| formula | space group | method | ΔEf [eV/atom] |
|---|---|---|---|
| Ga4P4Se3S13 | P1 | r²SCAN+rVV10 | -0.5 |